Calculated properties

When Co2GaHf (P4/mmm) is calculated with MACE-MPA-0 (machine-learned potential) (remark: doubtful: the cell and its end members may not have kept one structure), the energy of mixing from CoGa and CoHf in the Pm-3m structure is -72.08 meV/atom.

When Co4HfGa3 (Im-3m) is calculated with HSE12 (remark: doubtful), the energy of mixing from CoGa and CoHf in the Pm-3m structure is -139.3 meV/atom.